First-principles data

Ni<sub>3</sub>PdO<sub>8</sub> (R-3m, no. 166), (10-11) surface, without spin polarization by DFT-r2SCAN (remark: may be polar) => specific surface energy 1.94 J/m^2
LiMoOCl<sub>2</sub>F<sub>3</sub> (C2/m, no. 12), (1 1 0) surface by r2SCAN+rVV10 => specific surface energy 0.13 J/m^2
Hf<sub>2</sub>B<sub>2</sub>N (R-3m, no. 166) by the Boltzmann equation for a metal (on r2SCAN's electron-phonon coupling, with PBEsol's spin-orbit correction) => electron MFP at 300 K (r²SCAN, incl. SOC correction if any) 17.1 nm, ρ<sub>ph</sub>(300 K) 12.94 uOhm cm, r2SCAN resistivity of a square wire of width 8 nm at 300 K, including any spin-orbit correction 31.2 uOhm cm, electron transport relaxation time τ<sub>tr</sub> at 300 K (Drude model, r2SCAN, incl. any SOC correction) 18.3 fs, resistivity anisotropy ρ<sub>max</sub>/ρ<sub>min</sub> (r2SCAN, with any spin-orbit correction) 2.15, lowest principal value of ρ<sub>e</sub>-ph at 300 K from r2SCAN with any correction for spin-orbit interaction 10.64 uOhm cm
Cs<sub>3</sub>TaSb<sub>8</sub> (C2, no. 5), (2 0 -1) surface by r2SCAN+rVV10 => specific surface energy 0.16 J/m^2
Fe<sub>5</sub>CoB<sub>2</sub> (Pmn2<sub>1</sub>, no. 31), (1 1 1) surface by DFT-r2SCAN => specific surface energy 2.51 J/m^2
KNa8V3O3S9 (Cc) by DFT-PBEsol => computed energy gap 1.94 eV
ZrTiB<sub>4</sub> (P6/mmm, no. 191), (10-13) surface by DFT-r2SCAN => specific surface energy 3.38 J/m^2
Hf3Ru3SiAs2 (P-62m) by DFT-r2SCAN => G 94 GPa, Young's modulus of elasticity 246 GPa
Cd<sub>2</sub>ZnBe<sub>7</sub>Te<sub>10</sub> (P1, no. 1) by r2SCAN+rVV10 => calculated density 5.41 g cm⁻³, energy relative to competing phases 24 meV/atom, cohesive energy per atom 3.29 eV atom⁻¹
Pb4Bi3 (P63/m), (0001) surface by r2SCAN+rVV10 => specific surface energy 0.43 J/m^2
ZnAl<sub>3</sub>GeN<sub>5</sub> (C222<sub>1</sub>, no. 20) by DFT-r2SCAN => magnetization M 0.00 μB per atom
MgV2O3 (P-3m1) by r2SCAN+U => mean atomic volume 9.8 A^3/atom
TlCoAsO<sub>4</sub> (P2<sub>1</sub>, no. 4) by r2SCAN+U => computed min. direct gap 3.49 eV
HgZn<sub>3</sub>Se<sub>4</sub> (Pmn2<sub>1</sub>, no. 31) by r2SCAN+rVV10 => lattice contribution to the thermal conductivity along a at 300 K (Boltzmann transport, r2SCAN functional) 2.83 W/(m K), phonon thermal conductivity along b at 300 K from r²SCAN Boltzmann transport calculations 2.27 W/(m K), lattice thermal conductivity κ<sub>L</sub> in the c direction at 300 K from the phonon BTE with the r2SCAN functional 2.83 W/(m K), Λ<sub>50</sub> at 300 K (phonon BTE, r2SCAN) 59.4 nm, isotropic average of the lattice thermal conductivity tensor at 300 K without isotopic disorder (phonon Boltzmann equation, r2SCAN meta-GGA) 2.68 W/(m K), 4-phonon to total scattering rate ratio τ<sub>4ph</sub>⁻¹/τ<sub>tot</sub>⁻¹ for heat-carrying modes at 300 K (r2SCAN with dispersion correction) 19 %
Sr4La4Al5TaSi2O24 (P-42m) by DFT-r2SCAN => bulk modulus B<sub>0</sub> 203 GPa
Na<sub>2</sub>SnBrCl<sub>3</sub> (Imm2, no. 44) by DFT-r2SCAN => magnetization M 0.00 μB per atom